{"formula": "bulk antipolar orthorhombic (Pbca) ZrO2", "xc": "PBEsol on r²SCAN+rVV10 geometries", "remark": "not checked against measurements", "ΔE vs. bulk monoclinic (P21/c) [meV per cation]": 41.0}
{"formula": "clean tungsten (110) surface", "case": "Mo(C6H6)2 adsorbed on a full inhibitor layer of (dimethylamino)trimethylsilane (bound by SiMe3(NMe2) → SiC5H14N* + ½ H2; 2.0 per nm²), cell footprint 1.48 nm²", "xc": "r²SCAN+rVV10", "remark": "not checked against measurements; a structure isn't fully relaxed; it binds more strongly between the inhibitors; the adsorbed precursor has a lower state, perhaps behind a barrier", "adsorption energy for molecular (undissociated) adsorption, negative if favorable [eV]": -0.53}
{"formula": "neutral Na atom interacting with a neutral Tc atom in vacuum", "case": "state: lowest found, energy reference: free atoms", "xc": "scalar-relativistic PBE0", "remark": "not checked against measurements", "pair potential V(r) at r = 0.5 Å [eV]": 943.2, "pair potential V(r) at r = 0.6 Å [eV]": 516.9, "pair potential V(r) at r = 0.7 Å [eV]": 303.2, "pair potential V(r) at r = 0.8 Å [eV]": 191.3, "pair potential V(r) at r = 0.9 Å [eV]": 125.1, "pair potential V(r) at r = 1 Å [eV]": 82.87}
{"formula": "Ge-Ge bond cleavage by F⁻ in the germanium cluster model Ge(GeH3)3-GeH3 in water", "case": "direct mechanism with no adduct intermediate, 3 additional explicit waters, etchant concentration 1 mol/L", "xc": "PBE0-D3(BJ)/SMD//B3LYP-D4", "remark": "this method missed its lab check; ωB97M-V's barriers for Ge and SiGe are far above those from measured etch rates", "free energy of activation ΔG_act (25 °C, max. rise from reactants or any prior minimum) [kJ/mol]": 178.3, "log10(k_Eyring/s⁻¹) per bond at 25 °C with 1 mol/L etchant": -18.4}
{"formula": "Zr5Sn3P", "sg": "No. 193", "case": "geometry optimized at the r²SCAN level", "xc": "HSE06 hybrid DFT", "⟨v_F⟩ [×10⁵ m/s]": 4.33}
{"formula": "B4 zinc oxide", "case": "boron on the zinc site, in the q = +1 charge state", "xc": "DFT (PBEsol)", "minimum boron–oxygen separation r_min [Å]": 1.53, "B–O stretching force constant for the nearest O atom [eV/Å²]": 5.2, "distance from B to each of its 2nd to 4th closest O neighbours [Å]": 1.54, "B–O stretching force constant for the 2nd to 4th nearest O atoms [eV/Å²]": 4.0}
{"formula": "gaseous Co(CO)2(NO)(NCMe)", "case": "name: (acetonitrile)dicarbonyl(nitrosyl)cobalt", "xc": "binary-encounter-Bethe (BEB) theory on Hartree-Fock orbitals with an ωB97M-V threshold", "remark": "not checked against measurements; its ionization threshold is unsure; Hartree-Fock's electronic state may differ from DFT's; spin-contaminated", "total ionization cross section at an incident electron energy of 50 eV [Å²]": 13.3, "total ionization cross section at an incident electron energy of 70 eV [Å²]": 15.1, "total ionization cross section at an incident electron energy of 100 eV [Å²]": 15.8, "total ionization cross section at an incident electron energy of 200 eV [Å²]": 13.9, "total ionization cross section at an incident electron energy of 500 eV [Å²]": 8.98, "total ionization cross section at an incident electron energy of 1000 eV [Å²]": 5.67}
{"formula": "reaction RhCp(CO)2(g) + SiHCl3(g) + 3/2 H2(g) → RhSi(s) + CpH(g) + 2 CO(g) + 3 HCl(g)", "xc": "CCSD(T) with measured sublimation enthalpies and rev-vdW-DF2's formation energy of the solid", "ΔH_rxn(298 K) [eV]": 1.24}
{"formula": "alpha-quartz SiO2", "case": "C-C pair (C_{Si}–C_{O}), q = +1, S = 1/2, approximately C1 symmetry", "xc": "DD-PBE0 on HSE06 geometries", "total spin population on the C atoms [electrons]": 0.70, "total spin population on the O atoms [electrons]": 0.28, "total spin population on the Si atoms [electrons]": 0.01}
{"formula": "amorphous 1:3:2 indium-gallium-zinc oxide", "case": "O atom (bonded to 1 In, 1 Ga and 2 Zn; 3.71 Å from the defect) at an O vacancy holding one H (charge +1; as H on metal; the missing O was bonded to 1 In, 1 Ga and 2 Zn; nearest metals Ga at 1.8 Å, Zn at 1.9 Å, In at 2.4 Å, Zn at 2.6 Å and Ga at 3.6 Å)", "xc": "LAK on r²SCAN geometries", "remark": "such values missed their lab check; a learned potential made the glass", "NQCC C_Q for ¹⁷O [MHz]": -2.61}
{"formula": "a-Si4O5N2", "case": "reaction Si-O + NH3 → Si-NH2 + H-O of one molecule with one Si-O bond, site selected as typical, Si–O distance 1.61 Å, first shell of 3 O and 1 N for the attacked Si and 2 Si for the leaving O, Si–O–Si = 149°", "xc": "transition-state theory on r²SCAN+rVV10", "remark": "not checked against measurements; a learned potential made the glass; no tunnelling or back reaction", "base-10 logarithm of the ZPE-inclusive rate prefactor in s⁻¹ at 900 °C": 13.2}
{"formula": "wurtzite BeO", "case": "C substituting for Be (C_{Be})", "xc": "DD-RSH-CAM", "remark": "the host's gap may be too wide", "(3−/2−) CTL above the VBM [eV]": 8.55, "(3−/2−) CTL below the CBM [eV]": 3.12, "(4−/3−) CTL above the VBM [eV]": 9.40, "(4−/3−) CTL below the CBM [eV]": 2.28}